formula  case  functional  remark  result
CH₃CH₂OH* → CH₃CHOH* + H* on ethylbenzene-precovered Ru(0001) (1.3 molecules/nm²)  1.59 nm² cell, PhEt: ethylbenzene  r2SCAN+rVV10//rev-vdW-DF2  the same calculation in rev-vdW-DF2 missed its lab check on clean surfaces' barriers  E_TS − E_IS, with the adsorbed reactant as initial state 0.77 eV; E_a,rev (from separately adsorbed products) 0.98 eV
reaction Rh(CH3C(O)CHC(CH2)O)(cod)* → Rh(cod)* + CH3C(O)CHC(CH2)O* on Rh(211)  cod: 1,5-cyclooctadiene  r2SCAN+rVV10//rev-vdW-DF2  the same calculation in rev-vdW-DF2 missed its lab check; the slab's lower magnetic state isn't used  E_TS − E_IS, with the adsorbed reactant as initial state 0.83 eV